When a substitutional Sn atom complexed with a substitutional N atom (Sn(Si)–N(Si)) in diamond cubic silicon (space group Fd-3m, No. 227) (charge 0, spin 1/2, about C3v symmetry, nucleus: Si with 4 Si at 2.35 to 2.36 Å, 6.0 Å from the atom with the most spin, mean of 3 alike) is calculated with DFT-HSE06 (remark: the isotropic part lacks core polarization), the isotropic ²⁹Si hyperfine coupling a is -19.5 MHz and the axial ²⁹Si hyperfine coupling b (A∥ = a + 2b) is -1.58 MHz.
When Fe replacing Si (Fe(Si)) in 4H-silicon carbide (4H polytype, charge +1, spin 3/2, on the hexagonal site of Si, about C3v symmetry, nucleus: Si with 4 C at 1.88 to 1.89 Å, 3.08 Å from the atom with the most spin, mean of 3 alike) is calculated with r²SCAN on HSE06 geometries (remark: the ground state is unsure; the isotropic part lacks core polarization), the isotropic ²⁹Si hyperfine coupling a is -1.73 MHz and the axial ²⁹Si hyperfine coupling b (A∥ = a + 2b) is -0.83 MHz.